Ni-Pt compound Ni2Pt (#10) / r²SCAN / volume per atom: 12.5 Å³ per atom